Computed values

revPBE+D3(BJ) gives a 2D slab of BiSbSeTe2 in R3m (1-layer) an energy of formation of -0.1 eV/atom. SevenNet-0 (machine-learned potential) predicts that InCu3O2 in R-3m (remark: doubtful: it relaxed to a cell whose proportions differ from the given one's by over 8%) has an energy of formation of -0.5 eV/atom. r2SCAN gives Pb5S3SeTe in R3m (remark: doubtful: it includes the strain energy of another functional's geometry) an energy of formation of -0.6 eV/atom. PBE gives ordered Hf0.5Zr0.5 in P-6m2 an energy of formation of 0.0 eV/atom.